Simulation summary

1. ordered Sn0.3125Ge0.6875 [Pm], biaxially strained by -0.8% in the (001) plane: r²SCAN longest Ge–X distance (X = first-shell neighbor) 2.663 Å, lattice strain Δd/d_0 of the (001) planes 0.283 %